Computed values

gallium(III) antimonide (space group F4̄3m), coherent (111) twin boundary, rotational twin, under 2% in-plane biaxial compression, one boundary per 36 Å | TASK on r2SCAN geometries (remark: not checked against measurements; a shift away from the gap comes only from the repetition) | calculated bandgap narrowing: 0.003 eV | ΔE_VBM (E_VBM minus that of the perfect crystal): 0.011 eV | E_CBM − E_CBM(perfect crystal): 0.008 eV